First-principles data

HISS predicts that the O-site F dopant in a-InGaZnO$_4$ (270 K/ps quench) (in place of an O atom that was bonded to Ga at 1.90 and 2.04 Å and In at 2.12 and 2.30 Å, Fermi level at the bottom of the conduction band, with 1/2 F$_2$ and 1/2 O$_2$ as references) (remark: a learned potential made the glass; not checked against measurements; one site in one model; includes a lasting rearrangement of the glass) has a formation energy in charge state +1 of -0.72 eV.
r2SCAN+rVV10 gives the initially clean wurtzite ZnO(10$\bar{1}$0) surface after adsorption of 11.9 H atoms per nm² (1.34 nm^2 surface supercell) (remark: a rebuilt layer, which a real surface needn't reach) an initial mean Bader charge on lifted surface Zn with 2 bonds to added H of 1.24 e, a mean Bader charge of lifted surface Zn bonded to 2 H from the added atoms, after modification of 1.10 e, a mean intact Zn–O back-bond length prior to modification for a raised surface Zn atom that binds 2 added H of 1.888 Å and a d$_{avg}$ of uncleaved zinc–oxygen back bonds once the surface is modified (lifted surface Zn carrying 2 added H) of 1.961 Å.
ωB97X-D3(BJ) predicts that the reactant complex of the gas-phase abstraction Si(CH3)3(N(CH3)2) + Br → Si(CH2)(CH3)2(N(CH3)2) + HBr (S = 1/2) has a relative entropy at 298 K and 1 bar (vs. separated reactants) of -126.8 J/(mol K), a r_N–Br (extra reactant–reactant bond) of 2.52 Å, a Mayer bond order of the additional N–Br bond between the two reactants of 0.41, a net Hirshfeld charge on the first reactant moiety of 0.24 e and a total spin population on the atoms of the first reactant of 0.42.
r²SCAN gives the recoil ejection of AlF3 from the surface of α-Al$_2$O$_3$(1$\bar{1}$02) fluorinated with 8.2 nm⁻² terminal F and 8.2 nm⁻² bridging F (collective kick of the AlF$_3$ unit (shared ligands in) along the surface normal, outward, 3 Al–O and 4 F–Al bonds to the surface, Al at −1.57 Å relative to the highest atom, 1.22 nm² cell, 0 K) a mean partial charge from Bader analysis on the oxygen attached to it before momentum transfer of -1.66 e.
binary-encounter-Bethe (BEB) theory on G0W0 levels//ωB97X-D3(BJ) predicts that gaseous CuCl(CO) (name: carbonylchlorocopper) (remark: not checked against measurements) has an electron-impact ionisation rate coefficient for Maxwellian electrons at kT = 2 eV of 2.3e-16 m³/s, an electron-impact ionisation rate coefficient for Maxwellian electrons at kT = 3 eV of 1.8e-15 m³/s, an electron-impact ionisation rate coefficient for Maxwellian electrons at kT = 5 eV of 1.1e-14 m³/s and an electron-impact ionisation rate coefficient for Maxwellian electrons at kT = 10 eV of 5.9e-14 m³/s.
PBEsol gives Mn on the In site in cubic indium(III) oxide (site In (C2), q = +1, 3 unpaired spins) a Mn–O distance to the 2 nearest O neighbors of 1.93 Å, a Mn–O bond-stretching force constant (2 nearest O neighbours) of 4.0 eV/Å², a Mn–O distance (3rd to 4th nearest O atoms) of 1.97 Å, a Mn–O stretching force constant for the 3rd to 4th nearest O atoms of 2.0 eV/Å², an interatomic distance r between Mn and its 5th–6th closest O atoms of 2.00 Å and a Mn–O stretching force constant for the 5th to 6th nearest O atoms of 2.4 eV/Å².
transition-state theory on r2SCAN+rVV10 predicts that the etch step (*Ge)(*GeH)GeCl2 → the surface without it + GeCl2(g) (GeCl2 leaving; once the site has reacted with 1 HCl) on Ge(110) surface with each topmost Ge atom bonded to one H atom (supercell cross-section 1.36 nm²) (remark: this method missed its lab check on barriers) has a log10(k/s⁻¹) for barrier crossing at 25 °C of -4.9, a log10(k/s⁻¹) for barrier crossing at 250 °C of 3.3 and a log10(k/s⁻¹) for barrier crossing at 600 °C of 7.7.
r2SCAN ΔSCF gives Hf on Al's site next to a vacancy of Al in wurtzite AlN (P63mc) (charge -2, atom: Hf with 5 N at 1.93 to 2.49 Å, part of the defect) (remark: such values missed their lab check, which had only other elements; the frozen core may make Hf's shifts 10 to 20% too large) a Hf 4f BE shift referenced to the hafnium-on-aluminum defect with charge +1 of -1.79 eV, a Hf 4f BE shift due to initial-state effects, relative to the Hf-on-Al defect at q = +1 of -1.74 eV and a final-state contribution to the Hf 4f core-level shift relative to Hf on the Al site in charge state +1 of -0.05 eV.
RPBE on rescaled r2SCAN geometries predicts that the V_Al–I complex in NiAl (nickel monoaluminide) (Pm$\bar{3}$m, #221) (remark: not checked against measurements; the lowest interstitial has a host atom off its site, which may take a high barrier to reach; the small cell strains the interstitial, raising its energy; the lone vacancy reconstructs, with one Ni atom moved from its own site to a site of Al) has a log₁₀(N$_{vac}$/N$_{host}$) for a trapped I fraction of 0.5 at T = 100 °C of -82.1, a log₁₀(N$_{vac}$/N$_{host}$) for a trapped I fraction of 0.5 at T = 400 °C of -44.4 and a log₁₀(N$_{vac}$/N$_{host}$) for a trapped I fraction of 0.5 at T = 800 °C of -26.9.
HSE06 predicts that threefold-coordinated Si atom bonded to two Si and one O, close to the Al$_2$O$_3$/Si(001) interface (0.6 Å into the Si from interface 2, the lower (001) face of Si against Al2O3, total charge 0, reaction: Si-H + HF → Si-F + H2) (remark: one path at one site in one model; r2SCAN's zero-point terms may not suit the hybrids; not checked against measurements) has an energy at the top of the reaction barrier, taking the isolated uncharged passivated site plus HF in vacuum as zero of 0.68 eV.
HSE06 on r2SCAN geometries gives a Ga atom (bonded to 4 O; 2.33 Å from the defect) at an O vacancy holding one H (charge +1; as H on metal; the missing O was bonded to 2 Ga and 1 Zn; nearest metals Ga at 1.7 Å, Zn at 2.0 Å, Ga at 2.5 Å, Ga at 2.8 Å and Ga at 3.2 Å) in non-crystalline Ga-Zn oxide of metal composition Ga:Zn = 5:1 (remark: such values missed their lab check; a learned potential made the glass) a ⁷¹Ga quadrupole coupling C_Q (eQV_zz/h) of 26.7 MHz.
rev-vdW-DF2 gives a 5-atom Mo cluster on the bare m-ZrO$_2$($\bar{1}$11) surface (minimum-energy configuration found, non-reacted with the surface) (remark: the same calculation in r2SCAN+rVV10 missed its lab check; rests on an intact structure that is metastable against reacting with the surface) a −E$_{form}$ per atom of the adsorbed cluster, relative to isolated adatoms (positive = stable) of 2.52 eV and a detachment energy of one atom to an isolated adatom of 2.99 eV.
harmonic transition-state theory on optB88-vdW//rev-vdW-DF2 gives the reaction AlH2(iPr-amd)* → AlH(iPr-amd)* + H* on Al/Cu-terminated η2-CuAl(001) (axes b < c < a) (iPr-amd: N,N'-diisopropylacetamidinate) (remark: the same calculation in rev-vdW-DF2 missed its lab check on barriers) a log10(k$_1$/s⁻¹), forward step, T = 200 °C of 3.5, a log10(k$_1$/s⁻¹), forward step, T = 300 °C of 5.3, a log10(k$_1$/s⁻¹), forward step, T = 400 °C of 6.6, a log₁₀(k_−1/s⁻¹), reverse step, per site with θ = 1 for each reacting adsorbate, T = 300 °C of 4.2 and a log10 of the reaction probability per incident gas molecule at 300 °C of 0.0.
r²SCAN gives a vacancy–Sn defect pair ($\mathrm{V_{In}}$–$\mathrm{Sn_{In}}$) in zinc-blende indium(III) phosphide (ground-state configuration in each charge state) a lowest eigenvalue of the elastic dipole tensor in charge state -1, with the Fermi level at the VBM (positive for lattice expansion) of -10.3 eV, an intermediate principal value of the force dipole tensor (elastic dipole, positive for dilation of the crystal) in the -1 charge state, E$_F$ at the valence band top of -6.5 eV and a most positive principal value of the elastic dipole tensor for charge state -1, Fermi level pinned at the VBM (positive for an expansive defect) of -5.7 eV.
HSE06 predicts that N on O's site in HfSiO4 (I41/amd) (net spin 1 μB at charge 0 and 0 μB at charge -1) (remark: such values missed their lab check) has an energy released on relaxing charge state 0 from the equilibrium geometry of charge state -1 to its own of 1.25 eV, a Huang–Rhys S of the final charge state 0 after a vertical transition at the geometry of charge state -1 of 32, an effective phonon energy ħΩ in charge state 0, along the 0/-1 configuration coordinate of 33 meV, an energy released on relaxing charge state -1 from the equilibrium geometry of charge state 0 to its own of 1.26 eV, a Huang–Rhys S of the final charge state -1 after a vertical transition at the geometry of charge state 0 of 30 and an effective phonon energy ħΩ in charge state -1, along the 0/-1 configuration coordinate of 35 meV.
r²SCAN gives B on Be's site in wurtzite BeO (P63mc) (net spin 0 μB at charge +1 and 1 μB at charge 0) (remark: one charge is never the lowest (negative U); from an extrapolated curve; such values missed their lab check) an energy released on relaxing charge state 0 from the equilibrium geometry of charge state +1 to its own of 3.41 eV.
HSE06-D3(BJ)//r2SCAN+rVV10 predicts that the reaction Co(dmae)* + Cl* → Co vacancy + CoCl(dmae)(g) (dmae = 2-dimethylaminoethoxide) at a top Co atom (originally bonded to 5 Cl) on (10$\bar{1}$4) facet of CoCl$_2$ (1.49 nm^2 surface supercell) (remark: not checked against measurements; its electronic state is in doubt) has a desorption energy of the volatile etch product of 3.41 eV.
DD-PBE0 on HSE06 geometries gives a F–Ga defect pair ($\mathrm{F_{i}}$–$\mathrm{Ga_{Si}}$) in 4H-silicon carbide (P6$_3$mc, #186) (4H polytype, charge -1, spin 1/2, on the hexagonal site of Si, about C1 symmetry, nucleus: Si with 1 F at 1.79 Å and 4 C at 1.89 to 1.94 Å, 1.89 Å from the atom with the most spin) (remark: this charge is never the stable one; the isotropic part lacks core polarization) an isotropic HFCC of ²⁹Si of 20.9 MHz and a silicon-29 dipolar hyperfine coupling constant (A∥ − A$_{iso}$)/2 of 0.73 MHz.
r2SCAN ΔSCF on r2SCAN+rVV10 geometries predicts that an F atom (in C5HF6O2; bonded to C, and to Hf of the surface) of reacted hexafluoroacetylacetone (enol) (split into C5HF6O2 (on Hf and O) and H (on O)) on clean (001) face of HfO$_2$ in the monoclinic phase (θ = 0.95 nm⁻²) (remark: not checked against measurements; the surface is metastable, as it has a lower form; other products may be lower) has a core-level F 1s binding-energy shift (relative to F bonded to C in gaseous Hhfac, F-C 1.35 Å) of -1.21 eV, an initial-state part of the F 1s shift (relative to F bonded to C in gaseous Hhfac, F-C 1.35 Å) of 0.54 eV and a final-state (screening) part of the F 1s shift (relative to F bonded to C in gaseous Hhfac, F-C 1.35 Å) of -1.75 eV.
ωB97M-V/SMD//B3LYP-D4 predicts that the wet-etch reaction in which liquid water breaks the Si-Si bond of silicon modeled as a SiF$_3$-SiH(SiH$_3$)$_2$ cluster (extra explicit H2O: 3, medium: pure water, mechanism: associative) (remark: this method missed its lab check) has a gas-phase electronic contribution to ΔG‡ at 25 °C of 89.7 kJ/mol, a continuum solvation term of the activation Gibbs energy ΔG‡ at 25 °C of -60.8 kJ/mol, a ΔZPE term of the free-energy barrier ΔG‡ at 25 °C of 2.2 kJ/mol, a thermal enthalpy component of the free energy barrier at 25 °C of -0.5 kJ/mol and a −TΔS contribution to ΔG‡ at 25 °C of 45.0 kJ/mol.
PBE0-D3(BJ)//ωB97X-D3(BJ) gives gas-phase loss of an F atom from WF$_6$(thf), giving WF$_5$(thf) (thf: tetrahydrofuran) (remark: not checked against measurements) a BDE at 0 K of 3.70 eV.
r2SCAN+rVV10 predicts that the reaction Si-O + NH3 → Si-NH2 + H-O of one molecule with one Si-O bond in a-CaMgSi$_2$O$_6$ (one representative site: d(Si–O) = 1.68 Å, attacked Si neighbors 4 O, leaving O neighbors 2 Si + 1 Ca, ∠Si–O–X = 89°, 124° from this bond) (remark: this method missed its lab check on reaction energies; a learned potential made the glass; other bonds change too; the search is unsure in glasses with a metal; includes a lasting rearrangement of the glass) has a reaction energy relative to the gas-phase molecule and the pristine glass (negative = exothermic) of 1.08 eV.
HSE06 gives Cu on the Si site in GeSi$_3$ (P$\bar{4}$m2, #115) (ordered alloy, host site 2g (neighbors: 2 × Si, 2 × Ge, ⟨d⟩ = 2.38 Å), μ$_i$ = μ$_i$(pure element)) (remark: not checked against measurements) a most stable charge state with the Fermi level at midgap of 0.00 e.
r²SCAN gives a free-standing 0.73 nm thick (100) film of PtAl (P213) (6 atomic layers, both faces Al/Pt-terminated and cut 0.92 Å above the next Al/Pt layer, with 4.2 N atoms/nm² adsorbed in an ordered layer on the top face, 300 K, current along the more conductive in-plane <100> axis) (remark: not checked against measurements; the adsorbed layer is unstable against desorbing as molecules) a width-normalised Sharvin conductance G$_{Sh}$/W of 3.49 G₀/nm, an area-normalized ballistic conductance of 0.370 ×10¹⁵ S/m², a conductance per unit cross section relative to bulk in the ballistic limit of 1.83, a (σ/τ)/(σ/τ)_bulk at equal constant τ of 1.60 and a G$_{bal}$/G$_{bal}$,clean along the same crystal direction of 0.782.
r2SCAN+rVV10//rev-vdW-DF2 predicts that the reaction 9 Cu(P(CH3)3)(acac)(g) + 9 [Al(CH3)2Cl]2(g) → Cu9Al4(s) + 9 Al(acac)Cl2(g) + 5 Al(CH3)3(g) + 9 P(CH3)3(g) + 21 CH3(g) (acac: acetylacetonate) (remark: this method missed its lab check, putting depositions too far uphill) has an electronic energy of reaction of 22.55 eV, a reaction free energy at 200 °C with each gas at 1 bar of 2.74 eV, a reaction free energy at 300 °C with each gas at 1 bar of -0.81 eV and a reaction free energy at 400 °C with each gas at 1 bar of -4.30 eV.
r2SCAN+rVV10 with HSE06 band edges gives Cd on the Hf site in CdI2-type hafnium disulphide (growth conditions chosen to minimise the dopant's formation energy, chemical potentials of -1.42 eV (Cd) and -5.1 eV (Hf) referenced to the elements) (remark: not checked against measurements) an E$_f$(q = 0, E$_F$ = E$_{VBM}$) of 2.86 eV and an E$_f$(q = -2, E$_F$ = E$_{VBM}$) of 3.55 eV.
PBEsol on rescaled r2SCAN geometries predicts that a free-standing 0.77 nm diameter [10-10] nanowire of Re (P63/mmc) (15 atoms per repeat, 300 K, current along the wire) (remark: not checked against measurements) has a Sharvin conductance of 3.60 G₀, an area-normalized ballistic conductance of 0.609 ×10¹⁵ S/m², a conductance per unit cross section relative to bulk in the ballistic limit of 0.527 and a (σ/τ)/(σ/τ)_bulk at equal constant τ of 0.247.
r²SCAN predicts that Y interstitial in a-Zr$_2$Al$_2$O$_7$ (q = +3, mean over supercells) (remark: a learned potential made the glass) has a QTAIM charge of Y at the transition state of migration of 2.19 e, a net spin moment at the transition state of migration of 0.0 μB, a nearest-neighbor distance of Y at the transition state of migration of 2.05 Å and a transition-state strain energy of the glass matrix for migration of 8.32 eV.
r2SCAN+rVV10//rev-vdW-DF2 gives N$_2$H$_4$/Mo(110) with 2.3 acac nm⁻² preadsorbed (1.75 nm² cell, acac: acetylacetonate) (remark: the same calculation in rev-vdW-DF2 missed its lab check on clean surfaces; the layer has a lower arrangement that the search missed) an adsorption energy (negative values indicate binding) of -1.83 eV.
RPBE on r2SCAN geometries gives Ta diffusing by the vacancy mechanism in Ni$_2$Al$_3$ (P$\bar{3}$m1, #164) (Ni sublattice, paired with V_Ni, rich limits at the elemental references or the onset of spontaneous vacancy formation, other compounds not considered) (remark: the same calculation in r2SCAN missed its lab check; may not be converged with the cell's size; an upper bound; diffusion in real samples may be far faster) an activation energy of diffusion with equilibrium vacancies, Ni-rich of 2.74 eV and an activation energy of diffusion with equilibrium vacancies, Al-rich of 1.26 eV.
RPBE on rescaled r2SCAN geometries gives the V_Ta–B complex in TaSi$_2$ (tantalum disilicide) (P6$_2$22, #180) (B adjacent to 4 Si) (remark: not checked against measurements) a binding energy E$_b$ between the vacancy and the B interstitial (zero-point vibrations omitted, positive if binding is favourable) of 0.60 eV and a B–vacancy binding energy (relative to interstitial B, positive for attraction, with r2SCAN ZPE correction) of 0.60 eV.
r²SCAN predicts that C_O-H complex near the a-SiO$_2$/a-InGaZnO$_4$ interface (a-SiO$_2$ side of interface 1, d = 1.2 Å) (remark: one site in one model; the passivant doesn't stay bonded at the defect; this method missed its lab check) has an O-H bond length, charge state +5 of 0.998 Å, a harmonic O-H stretch wavenumber, charge state +5 of 3080 cm^-1, an anharmonic O-H stretch LVM frequency, charge state +5 of 2705 cm^-1, a harmonic ν(O-D) at q = +5 of 2242 cm^-1 and an anharmonic O–D stretching-mode wavenumber (q = +5) of 2048 cm^-1.